First-principles data

We ran r2SCAN+D3(BJ) on a free-standing 2D crystal of BiSb₅Te₉ in #8 (2-layer) and found that its average nearest-neighbor distance is 3.027 angstrom, its vertical height h between the lowest and highest atoms is 17.86 angstrom and its average interlayer spacing is 10.41 angstrom.